Calculated properties

vdW-DF-C09 gives a free-standing 2D crystal of ordered InSe₀.₇₅S₀.₂₅ (remark: doubtful) an electron affinity of 4.45 eV.